According to r2SCAN, BaZn3ScGaO7 (P63mc) has an α<sub>e</sub> of 2.61, an e⁻ polaron binding energy of 110 meV, a polaron-renormalized electron effective mass of 0.59 m_0, a Fröhlich coupling constant α for holes of 7.81 and an average longitudinal optical (LO) phonon energy of 41 meV.